Computed values

the aqueous conversion of [Fe(C3H2O4)(OH)(H2O)3] (octahedral, sextet, ligand bound by 2 carboxyl O) to [Fe(C3H2O4)(OH)(H2O)2] (trigonal bipyramidal, sextet, ligand bound by 2 carboxyl O), balanced by liquid water; ligand, in any protonation state: malonate
functional: ωB97M-V/SMD//B3LYP-D4 with no outer waters
remark: not checked against measurements
ΔG°(25 °C): 3.8 kJ/mol

aqueous conversion of [Hf(NH3)(OH)2(H2O)5]²⁺ (dodecahedral, singlet) to [Hf(NH3)(OH)2(H2O)4]²⁺ (pentagonal bipyramidal, singlet), balanced by liquid water
functional: ωB97M-V/SMD//B3LYP-D4 with no outer waters
remark: not checked against measurements
ΔG°(25 °C): -14.1 kJ/mol

aqueous conversion of [Cr(OH)(H2O)4]⁺ (square pyramidal, quintet) to [Cr(OH)(H2O)5]⁺ (octahedral, quintet), balanced by liquid water
functional: ωB97M-V/SMD//B3LYP-D4 with 12 explicit outer waters and a learned potential's vibrations
remark: not checked against measurements; unsure by about 10 kJ/mol
ΔG°(25 °C): 3.0 kJ/mol

aqueous conversion of [Sr(C4H4O6)(H2O)7] (capped square antiprismatic, singlet, ligand bound by 2 carboxyl O, protonated at alcohol O ×2) to [Sr(C4H4O6)(H2O)5] (dodecahedral, singlet, ligand bound by 2 alcohol OH and 1 carboxyl O, protonated at coordinated alcohol O ×2), balanced by liquid water; ligand, in any protonation state: L-tartrate
functional: ωB97M-V/SMD//B3LYP-D4 with no outer waters
remark: not checked against measurements
ΔG°(25 °C): -17.5 kJ/mol